Simulation summary

Formula, Symmetry, System, Method, Remark, Result
GaN, -, "O_{N}–F_{i} complex, charge +1, spin 1/2, about C1 symmetry, nucleus: Ga with 4 N at 1.94 Å, 1.94 Å from the atom with the most spin", DFT-HSE06, this charge is never the stable one, e²qQ/h for ⁶⁹Ga 15.4 MHz; ηQ 0.66; net spin within the atom's Voronoi cell -0.007 electrons; s-projected spin magnetization within the atom's PAW sphere -0.005 electrons; Np↑ − Np↓ in the atom's PAW sphere -0.011 electrons; d-orbital spin population in the atom's PAW sphere 0.005 electrons
GaInO4Zn, #10, "Pt_{Ga} defect, Ga and Zn ordered in rows, charge +2, spin 1/2, about C1 symmetry, nucleus: Ga with 5 O at 1.85 to 2.17 Å, 3.45 Å from the atom with the most spin", DD-PBE0 on HSE06 geometries, -, e²qQ/h for ⁶⁹Ga 21.8 MHz; net spin within the atom's Voronoi cell 0.009 electrons
monoclinic Ga2O3, -, "Cu_{Ga} defect, charge 0, spin 1, on the Ga site with 6 O at a mean 2.00 Å, about Cs symmetry, nucleus: Ga with 4 O at 1.83 to 1.87 Å, 3.28 Å from the atom with the most spin", r2SCAN on HSE06 geometries, -, e²qQ/h for ⁶⁹Ga 15.2 MHz; net spin within the atom's Voronoi cell 0.000 electrons